compound	space group	functional	volume [Å³/atom]
rhombohedral W5B4C3	R3m, rhombohedral	r²SCAN	10